KBrCl₂ (P6₃/mmc) / PET-MAD-S 1.6 (machine-learned potential) / ΔHf -1.22 eV per atom
Mg-Ti-Ta compound MgTiTa (P4/nmm) / MACE-MPA-0 (machine-learned potential) / min. optical phonon freq. at Γ (imag. as negative) 84.45 1/cm
CuAu-type CuInS₂, under biaxial strain of +1% in the (100) plane / MACE-MPA-0 (machine-learned potential) / ΔE vs. the undeformed cell 1.484 meV/atom / ⟨σ∥⟩ (tension positive) 1.079 GPa
magnesium cadmium hafnium oxide (MgCdHf₂O₆) (Amm2) / DFT-HSE06 / calculated band gap Eg 4.91 eV
rubidium sodium cadmium phosphide (RbNaCd₂P₂) (P4mm) / DFT-r2SCAN / calculated minimum direct energy gap 0.660 eV
BaPbZnO2Br2 (Cm) / DFT-PBEsol / ΔHf -1.74 eV per atom
calcium palladium bromide (CaPdBr₅) (C2/c) / DFT-r2SCAN / calculated band gap Eg 0.00 eV
Sr-Zn-In compound SrZn₃In (I4mm) / DFT-PBEsol / min. optical phonon freq. at Γ (imag. as negative) 39.16 1/cm
Ta-Pt-Cu compound TaPt₂Cu (I4/mmm) / DFT-r2SCAN / basal-plane resistivity scaling figure of merit (ρ0λ) 34.31 10⁻¹⁶ Ω m² / ρ0 × λ (∥ c) 21.64 10⁻¹⁶ Ω m²
α-O, 4.5 GPa / HSE06+D3 / largest atomic spin magnetic moment 0.831 Bohr magnetons
Cd₄BeSe₂Te₃ (Imm2) / r²SCAN0 / calculated band gap Eg 2.42 eV
Sc-Co-In compound Sc₂CoIn (P4/mmm), under biaxial strain of -0.5% in the (100) plane / DFT-PBEsol / average volume per atom 18.1 Å^3/atom
SOBr₂ (P2₁/m) / PBEsol+D3 (remark: doubtful: it relaxed to a cell whose proportions differ from the given one's by over 8%) / CBM effective mass 1.55 mₑ
Ti2CoGa (F-43m) / DFT (LDA) (remark: without LO-TO splitting) / highest-frequency Γ mode without LO–TO splitting 278 1/cm
strontium calcium nickel silicide (Sr₂CaNi₃Si₆) (C2/m) / DFT-r2SCAN / lattice constant a 6.741 angstrom / unit-cell edge length b 11.68 angstrom / unit-cell edge length c 6.058 angstrom / density ρ 4.200 g/cm³ / mean distance to the closest neighbouring atom 2.526 angstrom / conventional-cell β 111.8 deg
manganese boride (MnB₄) (Pnnm) / SevenNet-0 (machine-learned potential) (remark: without LO-TO splitting) / highest-frequency Γ mode without LO–TO splitting 1054 1/cm